Simulation summary

When a neutral Ta-on-Hf antisite defect (site 1 of 3) in Hf<sub>5</sub>TaRu<sub>6</sub> (Immm, #71) (24-atom host supercell) is calculated with r2SCAN, the density of states within about 0.4 eV of the Fermi level is 0.570 states/eV per atom.